DFT results

r²SCAN gives a (10-1)-oriented monoclinic Ti11O14 surface (space group #12) a DFT-r2SCAN adsorption energy of atomic hydrogen of -0.032 eV.

r²SCAN gives hexagonal GdHg3 (space group #194) an energy cost of the most favourable interchange of two atoms of different species of 1.70 eV.

G0W0@r2SCAN (with r2SCAN's spin-orbit coupling added) gives ilmenite-type ZnTiO3 (space group R-3) a calculated difference between the direct and fundamental band gaps (G0W0+SOC) of 0.02 eV.

HSE predicts that trigonal FeZrCl6 (space group #163) has a calculated band gap E_g of 3.24 eV.